r2SCAN+rVV10 run on amorphous-phase TiSi2O6, one triplet O2 molecule, static structure, most stable location in one simulation box, center-to-nearest-atom distance in undisturbed glass: 2.61 Å, shortest contact: O···Ti 2.57 Å (remark: a learned potential made the glass; the search can miss sites where the gas takes an electron or reacts) finished: net AIM charge on the molecule = -0.03 e, integrated spin density on the molecule divided by the free-molecule value = 0.98, internuclear distance of the molecule's bond = 1.224 Å, maximum atomic displacement of the glass = 0.13 Å, glass strain energy = 0.05 eV
transition-state theory on RPBE//r2SCAN+rVV10 run on hydroxylated TiO2 (anatase) (001), 4.7 terminal OH/nm^2, reaction O-H* + Si2Cl6 → O-Si(SiCl3)Cl2* + HCl (first ligand exchange; SiCl3 = trichlorosilyl), 1.28 nm² surface cell (remark: r2SCAN+rVV10 missed its lab check on barriers; other bonds change too; the saddle may be that of another motion; this method's largest rise lies between other states) finished: decadic logarithm of the rate per available site in 1/s, from the gas phase over the barrier, at 1 Torr and 100 °C = -13.7, decadic logarithm of the rate per available site in 1/s, from the gas phase over the barrier, at 1 Torr and 200 °C = -10.9, decadic logarithm of the rate per available site in 1/s, from the gas phase over the barrier, at 1 Torr and 300 °C = -9.0, decadic logarithm of the rate per available site in 1/s, from the gas phase over the barrier, at 1 Torr and 400 °C = -7.7
r²SCAN run on Na-segregated Cu(111)/Ru(0001) coincidence interface, substituting on the most compressed Cu site, solute coverage 1 atom/0.72 nm², coincidence of 13:12 surface cells, twist angle 16.1°, in-plane strain in Ru of -2.7% and -2.7% (remark: not checked against measurements; an idealized interface, with no sites tried inside the Ru) finished: segregation energy relative to a substitutional site in bulk Cu (negative = favorable segregation) = 0.06 eV
ωB97M-V//ωB97X-D3(BJ) run on intermediate local minimum on the potential energy surface of the gas-phase protolysis Ta(OH)3Br2 + H2O → Ta(OH)4Br + HBr, singlet spin state, no reacting bonds other than H–O (old) and Ta–O (new) (remark: not checked against measurements) finished: enthalpy relative to the separated reactants at 298 K = -17.2 kJ mol⁻¹
PBE0-D3(BJ)//ωB97X-D3(BJ) run on gaseous GaMe2(hmds), name: (bis(trimethylsilyl)amido)dimethylgallium finished: vertical ionisation energy (VIE) = 7.95 eV
rev-vdW-DF2//r2SCAN+rVV10 run on hydroxylated α-Al2O3(0001) surface bearing 15.3 bridging OH per nm², reaction O-H* + Si(NMe2)4 → O-Si(NMe2)3* + HNMe2 (first ligand exchange), 1.37 nm² supercell (remark: r2SCAN+rVV10 missed its lab check on barriers) finished: activation energy E_a measured from the adsorbed state = 2.48 eV, saddle-point energy relative to the reactant asymptote = 1.70 eV, backward activation energy from the adsorbed product complex = 2.57 eV, overall barrier for reaction and desorption, taken as the largest uphill energy difference from any earlier to any later state = 2.48 eV
r2SCAN + one-dimensional multiphonon theory with HSE06 coupling run on zinc-blende cadmium telluride (No. 216), Ta_Cd center, net magnetization 0 μB (q = +3), 1 μB (q = +2) (remark: other routes probably dominate; such values missed their lab check badly, and real capture can be far faster) finished: σ_p (direct multiphonon, 300 K, q = +2) = 8.8e-24 cm²
r2SCAN+rVV10 run on initially bare NiSi(010), in the setting Pnma, whose b is the shortest axis, after adsorbing 10.6 N per nm², reaction N(g) → N(surface), 1.13 nm² cell (remark: not checked against measurements; a rebuilt layer, which a real surface needn't reach; the starting surface has a lower form) finished: coverage-averaged reaction energy, 0 → this coverage = -5.78 eV
HSE run on interstitial H near the interface of pseudomorphic Al0.25Ga0.75As on GaAs(001), 7.0 Å into the GaAs from interface 2, bonded to 1 As + 1 Ga at charge +1, bonded to 1 Ga at charge -1 (remark: one site in one model; its depth differs with its charge; this method missed its lab check) finished: effective correlation energy U for defect charge q = 0 = -0.87 eV
r²SCAN run on diffusion of C within the plane of the Σ3 (111)/[1-10] symmetric tilt GB of FCC Cu (remark: this method missed its lab check) finished: total activation energy for diffusion along [1-10] = 0.97 eV, total activation energy for diffusion along [11-2] = 0.97 eV, activation energy in the easiest direction minus the bulk value = -0.19 eV, minimum Q_gb plus segregation energy, relative to lattice diffusion = -0.23 eV
PBEsol ΔSCF on HSE06 geometries run on SiO2 on Si0.75Ge0.25(001) strained to Si, Ge atom (bonded to 3 Si at 2.34 to 2.38 Å and 1 Ge at 2.42 Å; 2.4 Å from the defect's centre; 4.8 Å into the Si0.75Ge0.25 from the interface) at a Si vacancy (charge -1; spin moment 1 μB; 3.4 Å into the Si0.75Ge0.25 from the interface) in a stack (remark: atoms' shifts narrowly missed their lab check; one small model of the interface; the alloy is an ordered stand-in; the mean of any spin-split line; atoms move off their sites; a bond of the stack has broken; the defect has rebonded away from its first site) finished: Ge 2p binding energy shift with respect to the same atom without the defect = -0.38 eV
LC-ωPBE-D3(BJ)/SMD//B3LYP-D4 run on Zr-O bond-breaking step in the wet etch of Zr(OH)3-OSi(OH)3 (cluster model of Zr silicate) by aqueous HF with H3O⁺, microsolvated by 3 additional H2O, c(preassociated etchant) = 1 mol/L, entering ligand first adds to the metal center (remark: this method missed its lab check; includes the metal's uptake of water; the metal may hold too few waters; forms with a further bridge, which can be much lower, were left out) finished: ΔG(TS2, 3 H transfers) vs. separated reactants at 25 °C = -82.2 kJ mol⁻¹, Gibbs energy ΔG of the Zr–O bond-breaking transition state TS3 at 25 °C referenced to infinitely separated reactants = -56.4 kJ mol⁻¹